AgCo7 (#225) by DFT (r2SCAN) => atomic volume 11.7 Å³ per atom
CuSc5S8 (#216) by B1WC => calculated energy gap 2.11 eV